| Compound | Case | Method | Remark | Adsorption energy before reaction (negative if bound) [eV] | Reaction energy (from the separated reactants to the product) [eV] |
|---|---|---|---|---|---|
| Si(110) with a single hydrogen atom chemisorbed on each first-layer silicon atom | etch step (*Si)(*SiH)2SiF + HF(g) → (*SiH)2SiF2 + *SiH (HF breaking the Si-Si back bond), 1.25 nm² cell | HSE06-D3(BJ)//r²SCAN+rVV10 with a CCSD(T) cluster correction | not checked against measurements | -0.25 | -0.94 |